DFT results

HISS predicts that a regular Si-O bond near the Si<sub>4</sub>O<sub>5</sub>N<sub>2</sub>/Si(001) interface (1.4 Å into the amorphous Si4O5N2 from interface 1, total charge 0, reaction: among the atoms of Si-O + H2, a step that breaks H-H and forms Si-H and O-H) (remark: one path at one site in one model; a more direct path may be much lower; not checked against measurements) has a transition-state energy, E<sub>TS</sub>, with the bare neutral site and H<sub>2</sub> in the gas phase as the energy zero of 2.88 eV.
HISS predicts that a regular Ga-O bond near the interface of HfO2 on GaN(0001) (0.0 Å into the GaN from interface 1, the Ga face, (0001), of GaN against HfO2, total charge 0, reaction: among the atoms of Ga-O + H2, a step that breaks O-Hf, O-Hf, Hf-O, Hf-O, Hf-H, Hf-O, O-Hf and H-H and forms O-H, O-Hf, Hf-O, O-Hf, Hf-O, Hf-O, Hf-H and Hf-O) (remark: one path at one site in one model; a more direct path may be much lower; may include a change elsewhere in the stack; the top is that of the reactants' approach, before the bond breaks; not checked against measurements) has a transition-state energy, E<sub>TS</sub>, with the bare neutral site and H<sub>2</sub> in the gas phase as the energy zero of 1.09 eV.
RPBE gives a regular Al-O bond near the interface of Al<sub>2</sub>O<sub>3</sub>-covered InAs(001) (In-terminated) (2.4 Å into the amorphous Al2O3 from interface 1, the upper cation-terminated (001) face of InAs against Al2O3, total charge 0, reaction: among the atoms of Al-O + H2, a step that breaks O-Al, O-Al, Al-O, Al-O, Al-O, Al-O and H-H and forms In-H, Al-O, Al-O, O-Al and O-H) (remark: one path at one site in one model; a more direct path may be much lower; HSE06 and r2SCAN have different tops; not checked against measurements) a transition-state energy, E<sub>TS</sub>, with the bare neutral site and H<sub>2</sub> in the gas phase as the energy zero of 1.80 eV.
r2SCAN gives a near-interface V_O for SiO<sub>2</sub> on polar 4H-SiC faces, model 3 (0.7 Å into the amorphous SiO2 from interface 1, the Si face, (0001), of 4H-SiC against SiO2, total charge 0, reaction: among the atoms of Si-Si + H2, a step that breaks H-H and forms Si-H and Si-H) (remark: one path at one site in one model; a more direct path may be much lower; not checked against measurements) a transition-state energy, E<sub>TS</sub>, with the bare neutral site and H<sub>2</sub> in the gas phase as the energy zero of 1.21 eV.
HSE06 gives oxygen vacancy (V_O) close to the interface between amorphous Al<sub>2</sub>O<sub>3</sub> and amorphous SiO<sub>2</sub> (5.2 Å into the amorphous Al2O3 from interface 1, total charge 0, reaction: among the atoms of the O vacancy + H2, a step that breaks Al-O, Al-H, Al-H, Al-O, Al-H and Al-O and forms Al-O, Al-O, Al-O and Al-H) (remark: one path at one site in one model; a more direct path may be much lower; not checked against measurements) a transition-state energy, E<sub>TS</sub>, with the bare neutral site and H<sub>2</sub> in the gas phase as the energy zero of -0.68 eV.